DFT results

At the PBEsol on r2SCAN geometries level, Pt on Hf's site at the I2 stacking fault on (0001) in Hf (P63/mmc) (remark: not checked against measurements; a lower structure may be missing) shows a segregation energy (on the site nearest the fault plane, negative if bound) of -0.188 eV and a segregation energy (on the lowest site near the fault, negative if bound) of -0.264 eV.
At the r2SCAN molecular dynamics level, one impact of a neutral 50 eV Ar atom on rearranged form of amorphous Al2O3 with F (incident along the normal, aimed at a point 0.1 Å from the highest atom, which is F, on a line that passes 0.07 Å from F 1.3 Å above the top and 0.98 Å from Al at the top, slab at 0 K, depths below the host's highest atom, negative above it) (remark: one trajectory, not a mean; a learned potential made the glass) shows a kinetic energy of the slab (at 38.6 fs) of 36.55 eV, a kinetic energy of the slab (at 56.5 fs) of 26.82 eV, a kinetic energy of the slab (at 107.3 fs) of 16.52 eV, a kinetic energy of the slab (at 198 fs) of 15.87 eV, a kinetic energy of the slab (at 278.7 fs) of 13.25 eV and a kinetic energy of the slab (at 332.7 fs) of 11.87 eV.
According to HSE06 on r2SCAN geometries, an O atom (bonded to 2 Ga and 1 Zn at 1.81 to 1.98 Å) in amorphous ternary oxide containing gallium and zinc in a mole ratio of 5 to 1 (pristine structure from quench run 5) (remark: such values missed their lab check; a learned potential made the glass) has a quadrupole coupling C_Q of ¹⁷O of 6.26 MHz.
According to ωB97X-D3(BJ), the reactant complex of the gas-phase oxidative addition Rh(MeCp) + HBr → RhH(MeCp)Br (on the triplet surface) has a Br-H distance (bond that the reaction breaks) of 1.43 Å, a Br-H Mayer bond order (bond that the reaction breaks) of 0.94, a Rh-Br distance (bond that the reaction forms) of 2.51 Å, a Rh-Br Mayer bond order (bond that the reaction forms) of 0.43, a Rh-H distance (bond that the reaction forms) of 3.24 Å and a Rh-H Mayer bond order (bond that the reaction forms) of 0.00.